Relaxed structures from a DFT study of Re on Zn's site in Zn4SeS3 (P-43m)

They can include metastable forms and reference structures, such as a clean host or a free molecule. Learned potentials proposed many of the starting structures, and made any amorphous part.

A periodic cell (ReS18Se6Zn23, charge -1, atomic moments summing to 3.4 μB), relaxed in r2SCAN:
48
Lattice="-5.4591 -5.4591 5.4591 -5.4591 5.4591 5.4591 -5.4591 0 -10.9182" pbc="T T T"
Zn -6.841 -1.356 -9.531
Zn -9.525 -1.414 -6.838
Zn -6.946 1.355 -6.825
S -8.108 -2.695 -5.488
Se -5.392 0.048 -5.502
S -8.24 2.717 -5.464
Se -10.854 -5.358 -5.336
Zn -6.784 -1.341 -4.08
Zn -9.535 1.409 -4.029
Re -9.264 -3.78 -3.623
S -8.135 0.043 -2.752
S -11.182 -2.685 -2.725
S -2.717 -0.019 -2.683
S -10.956 2.713 -2.726
S -5.449 2.708 -2.716
Zn -7.249 -3.746 -1.717
Zn -9.219 -1.777 -1.707
Zn -4.053 -1.418 -1.369
Zn -12.279 1.323 -1.376
Zn -6.856 1.421 -1.368
Zn -9.528 3.979 -1.386
Se -10.799 -0.108 -0.121
Se -5.464 -0.005 0.03
S -8.19 2.71 0.047
S -8.152 -2.686 0.188
Zn -12.209 -1.458 1.279
Zn -9.563 1.335 1.373
Zn -4.083 1.427 1.423
Zn -6.832 4.123 1.365
Zn -9.481 -4.068 1.461
Zn -6.835 -1.352 1.516
S -13.586 -0.241 2.702
S -2.773 -0.016 2.725
S -10.873 2.76 2.699
S -5.48 2.765 2.743
S -5.468 -2.741 2.794
S -8.211 0.031 2.789
Zn -6.858 -4.086 4.137
Zn -9.614 -1.341 4.1
Zn -6.876 1.442 4.083
Zn -4.125 4.115 4.118
S -8.258 -2.713 5.441
Se -11.053 0.12 5.36
Se -5.475 0.003 5.471
S -8.203 2.733 5.509
Zn -6.992 -1.33 6.816
Zn -9.619 1.378 6.829
S -8.268 0.036 8.202

A periodic cell (ReS36Se12Zn47, charge -1, atomic moments summing to 1.4 μB), relaxed in r2SCAN with forces of up to 0.17 eV/Å left:
96
Lattice="5.4591 10.9182 5.4591 5.4591 5.4591 -10.9182 -5.4591 10.9182 -5.4591" pbc="T T T"
Se 0.043 16.452 -16.33
S 0.003 13.663 -13.652
S 2.731 10.923 -13.645
Zn 4.078 12.305 -12.298
Zn 1.43 14.983 -12.321
S 2.719 8.199 -10.919
Se -0.006 10.929 -10.924
S 2.739 13.632 -10.909
Se -0.002 16.382 -10.944
S 2.723 19.111 -10.936
Zn 1.39 17.775 -9.551
Zn 4.05 9.515 -9.492
Zn 1.406 12.321 -9.514
Zn -1.395 14.987 -9.542
Zn 4.055 14.97 -9.527
Zn 4.048 20.434 -9.539
S 2.724 5.466 -8.185
S 5.414 8.187 -8.182
S -2.726 10.928 -8.188
S 2.707 10.93 -8.175
S 5.457 13.644 -8.189
S 0.01 13.666 -8.216
S 2.726 16.384 -8.204
S 8.199 16.379 -8.177
S 5.452 19.112 -8.197
S 2.728 21.84 -8.195
Zn 4.045 6.891 -6.855
Zn 1.376 9.529 -6.853
Zn 6.809 9.51 -6.87
Zn 4.04 12.325 -6.862
Zn -1.393 12.353 -6.867
Zn 1.392 14.984 -6.876
Zn 6.854 14.98 -6.863
Zn 4.048 17.78 -6.872
Zn 1.39 20.439 -6.871
Zn 6.851 20.439 -6.863
Zn 4.062 23.251 -6.877
S -2.734 8.204 -5.454
Se -0.025 10.924 -5.458
Se 5.449 10.937 -5.452
S -2.72 13.651 -5.501
S 2.712 13.655 -5.46
S 8.197 13.663 -5.462
Se 0.009 16.398 -5.469
Se 5.452 16.384 -5.463
S 2.725 19.115 -5.465
S 2.701 8.207 -5.448
Zn 1.404 6.861 -4.053
Zn 4.042 9.524 -4.068
Zn 1.369 12.316 -4.065
Zn 6.867 12.332 -4.061
Zn -1.407 14.971 -4.106
Zn 4.046 14.98 -4.069
Zn 9.544 15.021 -4.078
Zn 6.866 17.782 -4.054
Zn 4.053 20.45 -4.061
Zn -1.398 9.521 -4.027
Re -4.006 12.374 -4.007
Zn 1.398 17.794 -4.05
S 2.742 5.47 -2.751
S -0.002 2.74 -2.738
S 0.011 8.17 -2.717
S 5.457 8.196 -2.747
S -2.708 10.891 -2.71
S 2.714 10.924 -2.731
S -0.018 13.651 -2.734
S 5.449 13.652 -2.734
S -2.733 16.36 -2.733
S 2.724 16.382 -2.729
S -0.003 19.122 -2.718
S 5.448 19.111 -2.733
Zn 1.425 4.055 -1.407
Zn 4.055 6.865 -1.419
Zn 1.392 9.511 -1.401
Zn -1.401 12.288 -1.4
Zn 4.046 12.319 -1.407
Zn 1.38 14.975 -1.41
Zn 6.852 14.986 -1.408
Zn -1.417 17.772 -1.415
Zn 4.042 17.793 -1.394
Zn 1.381 20.482 -1.371
Se 0.007 5.435 0.009
S 2.731 8.186 0
Se 0.012 10.915 0.014
Se 5.456 10.924 -0.004
S 2.72 13.652 -0.005
S 8.182 13.651 -0.01
Se -0.003 16.387 -0.003
Se 5.453 16.386 -0.005
Zn 1.4 6.84 1.4
Zn 4.056 9.522 1.398
Zn 1.412 12.316 1.414
Zn 6.864 12.323 1.409
Zn 4.054 14.98 1.393
Zn 1.404 17.791 1.405
Zn 4.082 12.325 4.084

A periodic cell (ReS36Se12Zn47, charge -1, atomic moments summing to 3.4 μB), relaxed in r2SCAN:
96
Lattice="5.4591 10.9182 5.4591 5.4591 5.4591 -10.9182 -5.4591 10.9182 -5.4591" pbc="T T T"
Re 1.656 18.04 -14.546
Zn 3.688 18.076 -12.648
Zn 1.704 20.07 -12.628
Zn 1.382 14.887 -12.285
S 2.753 13.61 -10.897
Se 0.018 16.375 -10.931
S 2.75 19.114 -10.752
Zn 3.965 9.56 -9.584
Zn 4.128 15.018 -9.587
Zn 1.402 12.317 -9.508
Zn -1.388 14.985 -9.531
Zn 1.4 17.752 -9.467
Zn 4.086 20.458 -9.454
S 5.216 8.217 -8.177
S 2.711 10.933 -8.18
S 0.007 13.657 -8.2
S 5.46 13.65 -8.211
S 2.754 16.34 -8.193
S 5.477 19.082 -8.183
S 2.707 21.847 -8.179
S 5.438 24.54 -8.198
Zn 1.395 9.507 -6.879
Zn -1.383 12.305 -6.886
Zn 1.431 14.956 -6.858
Zn 6.867 14.96 -6.888
Zn 4.062 17.757 -6.872
Zn 1.386 20.427 -6.871
Zn 6.849 20.425 -6.878
Zn 4.036 23.227 -6.863
Zn 3.977 6.81 -6.82
Zn 4.129 12.269 -6.841
Se 5.583 10.802 -5.598
S 2.729 2.732 -5.46
Se 0.001 10.906 -5.473
S 2.755 13.613 -5.474
S -2.675 13.678 -5.509
S 8.197 13.658 -5.461
Se 5.458 16.35 -5.474
Se 0.036 16.406 -5.498
S 2.738 19.105 -5.473
S 8.16 19.082 -5.492
Se 5.46 21.834 -5.465
S 2.701 8.195 -5.443
Se -5.368 11.006 -5.372
Zn 1.407 6.832 -4.062
Zn -1.343 9.407 -4.133
Zn 4.123 9.558 -4.13
Zn 1.419 12.295 -4.067
Zn 6.827 12.259 -4.137
Zn -1.351 15.006 -4.084
Zn 4.057 14.952 -4.07
Zn 9.561 15.008 -4.099
Zn 6.855 17.747 -4.074
Zn 1.407 17.787 -4.054
Zn 4.055 20.433 -4.073
S 2.747 10.896 -2.756
S 5.461 13.61 -2.758
S 0.057 13.676 -2.772
S -2.669 16.421 -2.76
S 5.46 19.092 -2.751
S 2.738 5.448 -2.734
S 0.03 8.15 -2.729
S 5.443 8.193 -2.737
S -2.691 10.669 -2.739
S 8.168 16.339 -2.741
S 2.729 16.36 -2.747
S 0.011 19.124 -2.725
S 2.73 21.83 -2.734
Zn 1.394 4.048 -1.417
Zn -1.387 6.842 -1.408
Zn 4.046 6.878 -1.407
Zn 1.36 9.572 -1.38
Zn 4.054 12.298 -1.422
Zn 6.84 14.945 -1.421
Zn 1.411 14.962 -1.392
Zn 4.067 17.749 -1.431
Zn -1.38 17.793 -1.384
Zn 1.37 20.479 -1.364
Se -0.109 11.027 -0.14
Se 0.01 5.449 0.003
S 2.711 8.199 -0.017
Se 5.457 10.913 0
S 2.733 13.622 -0.007
Se 0.01 16.368 0.007
Se 5.455 16.358 -0.009
S 2.723 19.062 -0.044
Zn 1.344 12.257 1.335
Zn 1.413 6.862 1.408
Zn 4.044 9.507 1.391
Zn 6.864 12.312 1.4
Zn 4.054 14.948 1.389
Zn 1.408 17.768 1.403
S 2.724 10.918 2.71
S 5.455 13.629 2.728
S 2.739 16.363 2.722
Zn 4.089 12.264 4.087

A periodic cell (ReS18Se6Zn23, charge -3, atomic moments summing to 1.6 μB), relaxed in r2SCAN with forces of up to 0.20 eV/Å left:
48
Lattice="-5.4591 -5.4591 5.4591 -5.4591 5.4591 5.4591 -5.4591 0 -10.9182" pbc="T T T"
Zn -6.761 -1.301 -9.519
Zn -6.874 1.3 -6.77
S -8.104 -2.719 -5.736
S -8.217 2.721 -5.48
Se -10.9 -0.035 -5.446
Se -10.763 -5.279 -5.312
Se -5.542 -0.114 -5.343
Zn -4.082 1.333 -4.075
Zn -9.5 1.432 -4.046
Re -9.182 -3.695 -3.761
Zn -7.293 -1.824 -3.742
S -10.927 2.718 -2.752
S -11.19 -2.748 -2.685
S -2.671 0.016 -2.677
S -8.151 0.172 -2.686
Zn -7.34 -3.711 -1.881
Zn -9.205 -1.843 -1.876
Zn -3.994 -1.388 -1.368
Zn -12.244 1.292 -1.435
Zn -6.836 1.496 -1.367
Zn -14.993 -1.314 -1.327
Zn -9.573 4.036 -1.327
Se -10.818 -0.1 -0.085
Se -5.454 0.013 0.017
S -8.194 -2.727 0.142
S -8.168 2.735 0.079
Zn -12.263 -1.413 1.336
Zn -6.883 -1.384 1.428
Zn -9.562 1.349 1.374
Zn -4.055 1.437 1.407
Zn -6.805 4.132 1.376
S -10.869 -2.734 2.73
S -5.473 -2.732 2.695
S -2.757 0.005 2.698
S -13.626 -0.261 2.759
S -8.162 0.031 2.769
S -10.753 2.738 2.775
S -5.446 2.775 2.758
Zn -4.068 -1.422 3.99
Zn -6.784 -4.069 4.121
Zn -9.582 -1.325 4.07
Zn -6.827 1.416 4.094
S -8.24 -2.721 5.399
Se -10.997 0.103 5.375
S -8.117 2.77 5.506
Zn -6.932 -1.432 6.835
Zn -9.547 1.382 6.802
S -8.231 -0.006 8.139

A periodic cell (ReS18Se6Zn23, charge -3), relaxed in r2SCAN with forces of up to 0.20 eV/Å left:
48
Lattice="-5.4591 -5.4591 5.4591 -5.4591 5.4591 5.4591 -5.4591 0 -10.9182" pbc="T T T"
Zn -6.748 -1.275 -9.527
Zn -6.954 1.279 -6.714
S -7.972 -2.799 -5.786
S -8.243 2.757 -5.458
Se -10.887 -0.091 -5.423
Se -10.748 -5.224 -5.302
Se -5.572 -0.115 -5.307
Zn -9.494 1.436 -4.053
Zn -4.107 1.351 -4.072
Re -9.168 -3.512 -3.827
Zn -7.236 -1.752 -3.767
S -10.894 2.743 -2.781
S -2.702 0.001 -2.686
S -8.143 0.21 -2.668
S -11.186 -2.861 -2.615
Zn -7.356 -3.652 -1.917
Zn -9.229 -1.792 -1.851
Zn -12.181 1.231 -1.56
Zn -3.993 -1.409 -1.352
Zn -6.826 1.532 -1.362
Zn -15.021 -1.286 -1.312
Zn -9.571 4.105 -1.335
Se -10.797 -0.111 -0.105
Se -5.463 0.007 0.012
S -8.19 -2.75 0.129
S -8.167 2.773 0.067
Zn -6.872 -1.411 1.423
Zn -12.314 -1.322 1.355
Zn -9.538 1.351 1.354
Zn -4.072 1.413 1.433
Zn -6.792 4.128 1.396
S -5.472 -2.765 2.705
S -10.894 -2.681 2.72
S -13.762 -0.095 2.675
S -2.784 -0.036 2.722
S -8.157 0.002 2.764
S -10.744 2.713 2.778
S -5.456 2.756 2.787
Zn -4.042 -1.511 4.025
Zn -6.805 -4.108 4.108
Zn -9.571 -1.336 4.099
Zn -6.829 1.369 4.109
S -8.24 -2.759 5.412
Se -11 0.092 5.379
S -8.104 2.75 5.519
Zn -9.54 1.357 6.805
Zn -6.899 -1.531 6.872
S -8.219 -0.066 8.11

A periodic cell (ReS18Se6Zn23, charge -1, atomic moments summing to 3.4 μB), relaxed in r2SCAN with forces of up to 0.23 eV/Å left:
48
Lattice="-5.4591 -5.4591 5.4591 -5.4591 5.4591 5.4591 -5.4591 0 -10.9182" pbc="T T T"
Zn -6.815 -1.354 -9.561
Zn -6.917 1.324 -6.798
S -8.111 -2.713 -5.618
Se -10.915 -0.013 -5.455
S -8.219 2.727 -5.474
Se -10.856 -5.374 -5.393
Se -5.502 -0.049 -5.408
Zn -9.52 1.42 -4.058
Zn -4.076 1.348 -4.031
Zn -6.982 -1.544 -3.917
Re -9.15 -3.684 -3.673
S -11.123 -2.715 -2.689
S -2.707 -0.009 -2.71
S -8.152 0.096 -2.724
S -10.933 2.72 -2.746
Zn -7.102 -3.843 -1.621
Zn -9.276 -1.659 -1.638
Zn -4.017 -1.395 -1.376
Zn -12.254 1.298 -1.447
Zn -6.836 1.447 -1.373
Zn -9.573 4.008 -1.342
Se -10.819 -0.099 -0.107
Se -5.466 -0.015 0.009
S -8.182 2.72 0.035
S -8.183 -2.73 0.139
Zn -12.239 -1.437 1.309
Zn -9.538 1.339 1.355
Zn -4.076 1.413 1.394
Zn -6.835 4.104 1.37
Zn -6.852 -1.388 1.464
S -10.898 -2.733 2.732
S -5.464 -2.746 2.738
S -13.609 -0.204 2.748
S -2.75 -0.007 2.697
S -10.814 2.729 2.733
S -5.464 2.751 2.723
S -8.187 0.018 2.752
Zn -4.08 -1.389 4.012
Zn -6.843 -4.09 4.102
Zn -9.568 -1.347 4.073
Zn -6.849 1.415 4.061
S -8.236 -2.721 5.429
Se -11.011 0.086 5.37
S -8.167 2.731 5.477
Zn -6.941 -1.377 6.821
Zn -9.572 1.392 6.806
S -8.244 0.006 8.157
Zn -9.571 -1.351 9.552

A periodic cell (ReS18Se6Zn23, charge -3, atomic moments summing to 1.5 μB), relaxed in r2SCAN with forces of up to 0.20 eV/Å left:
48
Lattice="-5.4591 -5.4591 5.4591 -5.4591 5.4591 5.4591 -5.4591 0 -10.9182" pbc="T T T"
Zn -6.829 -1.357 -9.494
Zn -9.487 -1.478 -6.763
Zn -6.97 1.36 -6.843
Zn -9.601 4.137 -6.771
Se -5.359 0.074 -5.527
S -8.265 2.716 -5.461
S -8.109 -2.688 -5.387
Se -10.939 -0.017 -5.413
Se -10.849 -5.338 -5.283
Zn -6.759 -1.304 -4.128
Zn -9.547 1.43 -4.016
Re -9.353 -3.855 -3.697
S -8.109 0.106 -2.77
S -11.251 -2.693 -2.689
S -2.688 -0.011 -2.672
S -10.983 2.692 -2.691
S -5.413 2.697 -2.719
Zn -7.401 -3.63 -2.019
Zn -9.141 -1.898 -2.03
Zn -4.036 -1.406 -1.367
Zn -6.842 1.44 -1.372
Zn -9.5 3.968 -1.405
Zn -12.333 1.356 -1.275
Se -10.811 -0.104 -0.107
Se -5.461 -0.004 0.039
S -8.173 2.69 0.073
S -8.131 -2.665 0.152
Zn -12.233 -1.441 1.303
Zn -9.426 -4.034 1.415
Zn -9.581 1.322 1.377
Zn -4.074 1.415 1.435
Zn -6.815 4.119 1.357
Zn -6.867 -1.38 1.507
S -13.572 -0.292 2.733
S -2.809 -0.05 2.747
S -10.825 2.793 2.691
S -5.466 -2.727 2.807
S -8.201 0.033 2.808
S -5.479 2.76 2.759
Zn -9.616 -1.342 4.112
Zn -6.854 1.416 4.11
Zn -6.832 -4.08 4.162
Se -11.029 0.118 5.378
S -8.266 -2.711 5.453
S -8.186 2.737 5.514
Zn -9.619 1.379 6.85
Zn -6.998 -1.349 6.886
S -8.288 0.058 8.232

A periodic cell (ReS36Se12Zn47, charge +3, atomic moments summing to 1.7 μB), relaxed in r2SCAN:
96
Lattice="5.4591 10.9182 5.4591 5.4591 5.4591 -10.9182 -5.4591 10.9182 -5.4591" pbc="T T T"
Zn 1.292 14.862 -12.233
Se 0.012 10.909 -10.914
S 2.74 13.65 -10.918
Se 0.013 16.383 -10.901
S 2.734 19.099 -10.893
Zn 3.959 9.594 -9.626
Zn 1.403 12.304 -9.516
Zn -1.415 14.958 -9.527
Zn 4.058 14.994 -9.501
Zn 1.408 17.774 -9.479
Zn 4.084 20.432 -9.483
S 5.528 8.136 -8.229
S 2.742 10.908 -8.177
S 0.002 13.656 -8.185
S 5.464 13.657 -8.194
S 2.723 16.367 -8.18
S -0.005 19.091 -8.187
S 5.462 19.082 -8.179
S 2.73 21.824 -8.193
S 5.46 24.53 -8.201
Zn -1.302 12.202 -6.972
Zn 1.394 9.499 -6.875
Zn 4.082 12.333 -6.866
Zn 6.846 14.983 -6.857
Zn 4.043 17.77 -6.852
Zn 1.39 20.427 -6.87
Zn 6.843 20.429 -6.877
Zn 3.948 6.743 -6.763
Zn 6.974 9.603 -6.769
Zn 1.421 14.97 -6.839
Zn 4.045 23.194 -6.847
Se 0.008 5.449 -5.452
S 2.735 8.195 -5.46
Se 5.459 10.911 -5.471
S 2.737 13.63 -5.467
S 8.205 13.665 -5.463
Se -0.006 16.371 -5.463
Se 5.445 16.367 -5.468
S 2.711 19.098 -5.463
S 8.172 19.081 -5.455
S 2.737 24.561 -5.47
Se 0.02 10.923 -5.448
Se -5.393 10.955 -5.395
S -2.766 13.595 -5.396
Zn -1.313 9.403 -4.168
Zn 1.403 6.842 -4.058
Zn 1.444 12.313 -4.054
Zn 6.872 12.313 -4.052
Zn 4.052 14.968 -4.073
Zn 6.807 17.761 -4.064
Zn 4.069 20.401 -4.092
Zn 4.082 9.511 -4.045
Re -4.04 12.344 -4.044
Zn 9.445 14.899 -3.963
Zn 1.41 17.773 -4.048
Zn -1.306 15.064 -3.949
S -2.787 10.983 -2.789
S 5.458 13.639 -2.751
S 2.726 21.831 -2.759
S 2.745 5.448 -2.719
S 0.002 8.19 -2.721
S 2.743 10.906 -2.739
S 0.031 13.641 -2.731
S 2.729 16.364 -2.733
S 8.163 16.373 -2.738
S 0 19.124 -2.716
S 5.452 19.102 -2.726
Zn 1.299 4.131 -1.502
Zn 1.5 20.359 -1.477
Zn -1.413 6.853 -1.415
Zn 4.059 6.874 -1.381
Zn 1.422 9.532 -1.404
Zn 4.07 12.309 -1.42
Zn 6.831 14.944 -1.397
Zn 1.439 14.973 -1.378
Zn 4.075 17.735 -1.419
Zn -1.373 17.789 -1.376
Zn -1.298 12.425 -1.306
Se 0.015 5.472 0.01
S 2.728 8.197 0.002
Se 0.001 10.902 -0.003
Se 5.454 10.906 -0.017
S 2.742 13.623 -0.001
Se -0.005 16.351 -0.008
S 2.721 19.071 -0.002
Zn 6.859 12.3 1.345
Zn 1.407 6.894 1.404
Zn 4.065 9.524 1.385
Zn 1.41 12.317 1.408
Zn 4.044 14.97 1.38
Zn 1.394 17.719 1.39
S 2.736 5.488 2.733
S 2.749 10.907 2.746
S 5.467 13.622 2.709
S 2.736 16.363 2.733
Zn 3.999 12.387 3.996

A periodic cell (ReS36Se12Zn47, charge +1), relaxed in r2SCAN:
96
Lattice="5.4591 10.9182 5.4591 5.4591 5.4591 -10.9182 -5.4591 10.9182 -5.4591" pbc="T T T"
Zn 1.364 14.945 -12.29
Se 0.002 10.919 -10.921
S 2.732 13.647 -10.925
Se -0.003 16.38 -10.907
S 2.739 19.11 -10.908
Zn 4.028 9.539 -9.555
Zn 1.403 12.312 -9.52
Zn -1.412 14.967 -9.53
Zn 4.054 14.982 -9.523
Zn 1.407 17.78 -9.508
Zn 4.069 20.448 -9.509
S 5.49 8.166 -8.217
S 2.732 10.915 -8.187
S -0.005 13.647 -8.194
S 5.458 13.652 -8.197
S 2.723 16.372 -8.19
S 5.457 19.103 -8.189
S 2.725 21.835 -8.19
S 5.455 24.559 -8.189
Zn 1.391 9.508 -6.874
Zn -1.377 12.284 -6.895
Zn 4.065 12.324 -6.863
Zn 1.393 14.976 -6.864
Zn 6.847 14.978 -6.863
Zn 4.047 17.777 -6.866
Zn 1.39 20.431 -6.869
Zn 6.847 20.436 -6.869
Zn 4.047 23.225 -6.859
Zn 4.025 6.827 -6.838
Zn 6.892 9.539 -6.835
Se -0.001 5.459 -5.46
S 2.726 8.188 -5.466
Se 0.014 10.919 -5.464
Se 5.462 10.921 -5.464
S 2.724 13.644 -5.469
S 8.194 13.659 -5.46
Se 0 16.382 -5.462
Se 5.447 16.377 -5.466
S 2.72 19.105 -5.465
S 8.178 19.1 -5.464
Se -5.434 10.94 -5.435
S -2.754 13.628 -5.433
Zn 1.4 6.853 -4.059
Zn -1.371 9.486 -4.098
Zn 4.059 9.517 -4.069
Re -4.047 12.329 -4.052
Zn 1.412 12.321 -4.054
Zn 6.866 12.32 -4.054
Zn 4.051 14.971 -4.072
Zn 1.407 17.779 -4.053
Zn 6.839 17.772 -4.064
Zn 4.055 20.431 -4.079
Zn -1.37 15.001 -4.033
Zn 9.497 14.958 -4.035
S -2.755 10.946 -2.757
S 2.735 5.456 -2.73
S -0.005 8.188 -2.73
S 5.453 8.186 -2.737
S 2.731 10.913 -2.739
S 5.455 13.647 -2.741
S 0.012 13.653 -2.723
S -2.716 16.39 -2.719
S 2.731 16.376 -2.737
S 8.178 16.376 -2.738
S 0.002 19.12 -2.725
S 5.45 19.108 -2.739
S 2.723 21.835 -2.743
Zn 1.364 4.083 -1.435
Zn -1.413 6.851 -1.415
Zn 4.059 6.867 -1.399
Zn 1.398 9.522 -1.41
Zn -1.37 12.342 -1.373
Zn 4.056 12.317 -1.414
Zn 1.412 14.989 -1.392
Zn 6.841 14.972 -1.407
Zn -1.379 17.785 -1.382
Zn 4.063 17.765 -1.415
Zn 1.427 20.417 -1.422
Se -0.001 5.471 -0.002
S 2.724 8.193 -0.004
Se 0.005 10.914 0.002
Se 5.455 10.918 -0.014
S 2.731 13.643 -0.004
S 8.182 13.649 -0.012
Se 0.009 16.378 0.007
S 2.732 19.098 -0.007
Zn 1.409 6.864 1.407
Zn 4.058 9.518 1.385
Zn 1.407 12.323 1.405
Zn 6.857 12.313 1.379
Zn 4.051 14.976 1.386
Zn 1.407 17.774 1.405
S 2.734 10.911 2.732
S 5.456 13.641 2.717
S 2.727 16.371 2.725
Zn 4.038 12.336 4.036

A periodic cell (ReS36Se12Zn47, charge -2, atomic moments summing to 0.8 μB), relaxed in r2SCAN:
96
Lattice="5.4591 10.9182 5.4591 5.4591 5.4591 -10.9182 -5.4591 10.9182 -5.4591" pbc="T T T"
Se 0.098 16.471 -16.246
Re 1.556 17.931 -14.612
Zn 1.787 19.942 -12.922
Zn 1.381 14.883 -12.337
Se 0.003 16.369 -10.968
S 2.739 13.624 -10.911
S 2.744 19.131 -10.826
Zn 3.931 9.561 -9.591
Zn -1.392 14.988 -9.551
Zn 4.14 15.043 -9.62
Zn 1.416 17.787 -9.552
Zn 1.38 12.348 -9.515
Zn 4.041 20.436 -9.502
S 5.173 8.244 -8.215
S -2.722 10.914 -8.178
S 2.681 10.954 -8.193
S -0.027 13.659 -8.191
S 5.448 13.655 -8.236
S 2.743 16.359 -8.231
S 5.468 19.092 -8.207
S 2.7 21.852 -8.195
S 5.418 24.516 -8.221
Zn 3.967 6.818 -6.884
Zn 1.396 9.514 -6.875
Zn 4.127 12.263 -6.854
Zn 1.437 14.964 -6.9
Zn 6.854 14.957 -6.901
Zn 4.046 17.772 -6.899
Zn 1.383 20.423 -6.896
Zn 6.839 20.421 -6.888
Zn 4.029 23.223 -6.876
Zn -1.428 12.344 -6.815
Se 5.581 10.812 -5.625
S 2.701 8.176 -5.46
Se -0.014 10.891 -5.475
S 2.745 13.619 -5.507
S 8.18 13.655 -5.475
Se 0.06 16.428 -5.536
Se 5.442 16.357 -5.495
S 2.737 19.121 -5.482
S 8.146 19.076 -5.516
Se 5.459 21.844 -5.473
S -2.717 13.652 -5.379
Zn 4.127 9.572 -4.174
Zn 6.795 12.25 -4.151
Zn 1.414 6.817 -4.068
Zn -1.348 9.372 -4.128
Zn 1.422 12.286 -4.093
Zn 4.043 14.95 -4.093
Zn -1.33 15.032 -4.122
Zn 9.534 14.989 -4.116
Zn 6.848 17.748 -4.088
Zn 1.407 17.803 -4.07
Zn 4.057 20.443 -4.072
S 5.439 8.191 -2.773
S -2.663 10.628 -2.76
S 2.753 10.891 -2.771
S 5.435 13.607 -2.77
S 0.086 13.688 -2.816
S 8.136 16.318 -2.759
S 2.732 16.367 -2.763
S -2.657 16.458 -2.801
S 5.463 19.096 -2.754
S 0.005 2.712 -2.716
S 2.736 5.427 -2.731
S 0.046 8.13 -2.727
S 0.018 19.14 -2.733
Zn -1.905 12.713 -2.003
Zn 1.433 4.014 -1.359
Zn -1.391 6.842 -1.407
Zn 4.051 6.878 -1.438
Zn 1.358 9.58 -1.38
Zn 4.035 12.301 -1.423
Zn 6.822 14.917 -1.438
Zn 1.397 14.965 -1.413
Zn 4.075 17.74 -1.441
Zn -1.39 17.804 -1.407
Zn 1.365 20.489 -1.349
Se -0.094 11.036 -0.157
S 2.721 19.047 -0.066
Se -0.003 5.44 -0.002
S 2.723 8.206 -0.039
Se 5.46 10.914 -0.013
S 2.728 13.636 -0.004
S 8.173 13.637 -0.007
Se 5.46 16.343 -0.016
Se -0.008 16.365 -0.014
Zn 1.341 12.245 1.328
Zn 1.408 6.874 1.375
Zn 4.044 9.511 1.384
Zn 6.86 12.303 1.41
Zn 4.061 14.943 1.4
Zn 1.397 17.752 1.378
S 2.731 10.917 2.717
S 2.732 16.363 2.718
Zn 4.105 12.254 4.098

A periodic cell (ReS36Se12Zn47, atomic moments summing to 4.1 μB), relaxed in r2SCAN:
96
Lattice="5.4591 10.9182 5.4591 5.4591 5.4591 -10.9182 -5.4591 10.9182 -5.4591" pbc="T T T"
Zn 1.385 14.935 -12.293
Se 0.001 10.924 -10.922
S 2.74 13.629 -10.909
Se 0.006 16.383 -10.927
S 2.724 19.103 -10.925
Zn 4.009 9.549 -9.54
Zn 1.405 12.316 -9.516
Zn -1.403 14.979 -9.54
Zn 4.063 14.976 -9.522
Zn 1.407 17.774 -9.513
Zn 4.053 20.434 -9.53
S 2.714 10.932 -8.175
S 5.46 13.646 -8.189
S 0.011 13.661 -8.216
S 2.735 16.375 -8.191
S 5.455 19.106 -8.199
S 2.728 21.831 -8.193
S 5.456 24.562 -8.195
S 5.352 8.251 -8.131
Zn 1.382 9.52 -6.865
Zn 6.859 9.527 -6.857
Zn -1.367 12.304 -6.907
Zn 4.065 12.319 -6.852
Zn 1.396 14.983 -6.865
Zn 6.856 14.98 -6.862
Zn 4.062 17.776 -6.864
Zn 1.389 20.435 -6.869
Zn 6.846 20.435 -6.872
Zn 4.052 23.232 -6.869
Zn 4.014 6.844 -6.829
S -2.67 13.711 -5.57
Se -0.002 5.465 -5.462
S 2.705 8.201 -5.451
Se -0.006 10.924 -5.457
S 2.722 13.647 -5.465
S 8.193 13.656 -5.461
Se 0.013 16.389 -5.457
Se 5.46 16.381 -5.459
S 2.727 19.107 -5.471
S 8.178 19.107 -5.47
Se -5.427 10.944 -5.43
Se 5.464 10.929 -5.448
Zn 1.404 6.856 -4.058
Zn -1.373 9.477 -4.079
Zn 4.055 9.522 -4.067
Zn 1.407 12.316 -4.055
Zn 6.869 12.327 -4.053
Zn -1.395 14.986 -4.062
Zn 4.052 14.975 -4.073
Zn 9.528 14.989 -4.066
Zn 1.408 17.786 -4.052
Zn 6.863 17.778 -4.055
Zn 4.053 20.434 -4.077
Re -3.919 12.464 -3.923
S -2.726 5.455 -2.73
S 2.746 5.473 -2.75
S 0.011 8.17 -2.723
S 5.455 8.189 -2.74
S -2.668 10.82 -2.671
S 2.729 10.915 -2.728
S -0.005 13.643 -2.737
S 5.45 13.648 -2.735
S -2.727 16.377 -2.729
S 2.728 16.371 -2.735
S 8.184 16.372 -2.731
S 0 19.116 -2.729
S 5.451 19.108 -2.738
S 2.731 21.832 -2.737
Zn 1.382 4.091 -1.453
Zn -1.394 6.846 -1.398
Zn 4.068 6.86 -1.399
Zn 1.397 9.517 -1.4
Zn -1.384 12.318 -1.386
Zn 4.057 12.316 -1.402
Zn 1.391 14.975 -1.409
Zn 6.844 14.975 -1.41
Zn -1.398 17.782 -1.401
Zn 4.053 17.773 -1.413
Zn 1.395 20.448 -1.394
Se 0.009 5.451 0.006
S 2.729 8.186 -0.003
Se 0.015 10.916 0.012
Se 5.461 10.921 -0.001
S 2.722 13.646 -0.008
S 8.184 13.649 -0.012
Se 0 16.378 -0.002
S 2.727 19.102 -0.008
Zn 1.408 6.859 1.406
Zn 4.057 9.519 1.392
Zn 1.413 12.315 1.411
Zn 6.866 12.319 1.4
Zn 4.05 14.974 1.384
Zn 1.406 17.774 1.403
S 2.742 10.918 2.739
S 5.452 13.648 2.717
Zn 4.074 12.314 4.071
